Within DFT-r2SCAN, EuRu$_2$As$_2$ in I4/mmm is found to have a density of 8.90 g/cm³, an energy above competing phases of -103 meV/atom, a cohesive energy of 4.89 eV/atom and a states at Fermi level of 0.45 per eV per atom.

Within DFT-r2SCAN, InHf$_4$N$_3$ in P$\bar{6}$m2 is found to have a density of 12.71 g/cm³, an energy above competing phases of 59 meV/atom, a cohesive energy of 6.74 eV/atom and a states at Fermi level of 0.12 per eV per atom.

PbSiO$_4$ in P3$_1$21 was studied in DFT-r2SCAN, where its density equals 5.74 g/cm³, its energy above competing phases equals 192 meV/atom and its cohesive energy equals 4.94 eV/atom.

Within r2SCAN+U, Mn$_3$Cr(PO$_4$)$_4$ in Pm is found to have a density of 3.67 g/cm³ and an energy above competing phases of 23 meV/atom.

InNb$_3$O$_9$ in Cc was studied in DFT-r2SCAN, where its density equals 5.57 g/cm³, its energy above competing phases equals 33 meV/atom and its cohesive energy equals 6.32 eV/atom.

NaMn3(CO3)4 in P-1 was studied in r2SCAN+U, where its density equals 3.43 g/cm³ and its energy above competing phases equals 2 meV/atom.

CuAgZn2 in P4/mmm was studied in DFT-r2SCAN, where its density equals 8.98 g/cm³, its energy above competing phases equals 24 meV/atom, its cohesive energy equals 2.50 eV/atom and its states at Fermi level equals 0.22 per eV per atom.

h-BN in P6$_3$/mmc was studied in r2SCAN+rVV10, where its density equals 2.33 g/cm³, its energy above competing phases equals -1229 meV/atom and its cohesive energy equals 6.96 eV/atom. Measurements on it find a density of 2.286 g/cm³ (hexagonal h-BN, X-ray) and a cohesive energy of 6.6 eV per atom (hexagonal).

Within DFT-r2SCAN, CaTi$_3$Bi$_4$ in Fmmm is found to have a density of 8.68 g/cm³, an energy above competing phases of -52 meV/atom, a cohesive energy of 3.62 eV/atom and a states at Fermi level of 0.34 per eV per atom.

Within DFT-r2SCAN, Mg$_5$Cd$_6$ in Cmmm is found to have a density of 5.57 g/cm³, an energy above competing phases of 23 meV/atom, a cohesive energy of 1.43 eV/atom and a states at Fermi level of 0.30 per eV per atom.

Al$_4$GeC$_4$ in P6$_3$mc was studied in r2SCAN+rVV10, where its density equals 3.65 g/cm³ and its cohesive energy equals 5.61 eV/atom.

Within r2SCAN+rVV10, MgZrI$_6$ in P$\bar{3}$1c is found to have a density of 4.80 g/cm³, an energy above competing phases of -3 meV/atom and a cohesive energy of 3.19 eV/atom.

LaGe in Pnma was studied in DFT-r2SCAN, where its density equals 6.51 g/cm³, its energy above competing phases equals 14 meV/atom, its cohesive energy equals 4.83 eV/atom and its states at Fermi level equals 0.74 per eV per atom.

Within r2SCAN+rVV10, Th$_4$OsBi$_3$ in P2/c is found to have a density of 11.26 g/cm³, an energy above competing phases of -19 meV/atom, a cohesive energy of 5.90 eV/atom and a states at Fermi level of 0.75 per eV per atom.

Within DFT-r2SCAN, CsPt$_2$Se$_3$ in R$\bar{3}$m is found to have a density of 7.28 g/cm³, an energy above competing phases of -41 meV/atom and a cohesive energy of 4.06 eV/atom.

Cu$_3$GaS$_4$ in I$\bar{4}$2m was studied in DFT-r2SCAN, where its density equals 4.50 g/cm³, its energy above competing phases equals 0 meV/atom, its cohesive energy equals 3.80 eV/atom and its states at Fermi level equals 0.73 per eV per atom.

Within DFT-r2SCAN, Zr$_3$RhO in Pnma (no spin) is found to have a density of 7.77 g/cm³, a cohesive energy of 6.62 eV/atom and a states at Fermi level of 0.425 per eV per atom.

Sr$_3$Ta$_4$O$_{12}$ in Im$\bar{3}$m was studied in DFT-r2SCAN, where its density equals 7.67 g/cm³, its energy above competing phases equals 26 meV/atom, its cohesive energy equals 6.98 eV/atom and its states at Fermi level equals 0.18 per eV per atom.

Within DFT-r2SCAN, Mg$_2$(BO$_3$)F in Pnma is found to have a density of 3.09 g/cm³, an energy above competing phases of 4 meV/atom and a cohesive energy of 5.82 eV/atom.

Within DFT-r2SCAN, chalcopyrite AgAlS$_2$ in I$\bar{4}$2d is found to have a density of 3.89 g/cm³ and a cohesive energy of 4.01 eV/atom. Measurements on AgAlS2 (I-42d) find a density of 3.94 g/cm³ (chalcopyrite).

Mg6Cu16Si7 in Fm-3m was studied in DFT-r2SCAN, where its density equals 5.81 g/cm³, its energy above competing phases equals -13 meV/atom, its cohesive energy equals 3.82 eV/atom and its states at Fermi level equals 0.19 per eV per atom. Measurements on Mg6Cu16Si7 (Fm-3m) find a density of 5.57 g/cm³ (Th6Mn23 type).

ilmenite-type MgSnO$_3$ was studied in DFT-r2SCAN, where its density equals 5.62 g/cm³, its energy above competing phases equals 9 meV/atom and its cohesive energy equals 5.01 eV/atom.

Within DFT-r2SCAN, SrMgPd in P2$_1$/c is found to have a density of 4.73 g/cm³, an energy above competing phases of 36 meV/atom, a cohesive energy of 3.04 eV/atom and a states at Fermi level of 0.46 per eV per atom.

Within r2SCAN+U, PdV$_2$O$_6$ in P4$_2$/mnm is found to have a density of 5.57 g/cm³ and an energy above competing phases of 84 meV/atom.

zircon-type TmPO$_4$ was studied in r2SCAN+rVV10, where its density equals 6.43 g/cm³ and its energy above competing phases equals -209 meV/atom.

Within DFT-r2SCAN, Zr$_2$Co$_2$In in P4/mbm is found to have a density of 7.90 g/cm³, an energy above competing phases of 0 meV/atom, a cohesive energy of 4.98 eV/atom and a states at Fermi level of 0.73 per eV per atom.

Within DFT-r2SCAN, GaNb$_3$O$_9$ in Pmma is found to have a density of 5.19 g/cm³, an energy above competing phases of 100 meV/atom and a cohesive energy of 6.31 eV/atom.

Ta$_4$Co$_2$C in Fd$\bar{3}$m was studied in DFT-r2SCAN, where its density equals 14.46 g/cm³, its energy above competing phases equals 24 meV/atom, its cohesive energy equals 7.33 eV/atom and its states at Fermi level equals 0.59 per eV per atom.

Within DFT-r2SCAN, Ta2Ga4C5 in R-3m is found to have a density of 9.01 g/cm³, an energy above competing phases of 353 meV/atom, a cohesive energy of 5.84 eV/atom and a states at Fermi level of 0.15 per eV per atom.

MgGe$_2$O$_5$ in Pbam was studied in DFT-r2SCAN, where its density equals 5.15 g/cm³, its energy above competing phases equals 63 meV/atom and its cohesive energy equals 5.05 eV/atom.

Within DFT-r2SCAN, Al$_5$Si in P4/mmm is found to have a density of 2.91 g/cm³, an energy above competing phases of 100 meV/atom, a cohesive energy of 3.67 eV/atom and a states at Fermi level of 0.37 per eV per atom.

Ag$_5$In$_2$Cl$_{12}$ in C2/m was studied in HSEsol, where its density equals 4.37 g/cm³ and its energy above competing phases equals 28 meV/atom.